DFT results

Hf6CN2(11-20) surface (P-31m), t_film = 8.3 Å
functional: r2SCAN meta-GGA
specific surface energy: 2.69 J/m^2

zinc aluminum telluride (P-42m), Ga(Al) defect, 1 of 8 replaced
functional: mTASK
theoretical max. energy gap near EF: 2.393 eV
theoretical HOMO-LUMO gap: 2.393 eV